Simulation summary

r²SCAN gives the Cu2 Ni1 Zn3(110) surface [#123] (3.7 Å thick film) a workfunction of 4.35 eV.
HSE predicts that the (110) surface of MgZn2O3 [C2221] (8.6 Å film) has an electron affinity χ of 4.12 eV.
HISS predicts that F4 K1 Mo1 Na1 O2 [#129] has a computed energy gap of 4.29 eV.
GGA-PBEsol gives a neutral Hf-site vacancy (VHf) in Hf1 Pd6 Sc1 [#194] (32-atom supercell, elemental reference states) a defect formation energy of 5.72 eV.
MACE-MPA-0 (machine-learned potential) gives the Au2 Ca1 Sr2(101) surface [#127] (11.8 Å thick film) a surface energy per unit area of 0.54 J/m².
HSE06+D3(BJ) gives Mo2 S6 Ti1 [#8] (remark: doubtful) a computed energy gap of 0.40 eV.
r²SCAN gives the (11-20) surface of AgCu3Al3 [R3m] (6.9 Å film) a surface energy per unit area of 1.17 J/m².
GGA-PBEsol predicts that the Al2 Cu2 Zn1(100) surface [#59] (4.1 Å thick film) (remark: doubtful) has an average DOS within approximately ±0.2 eV of the Fermi level of 0.476 states/eV per atom.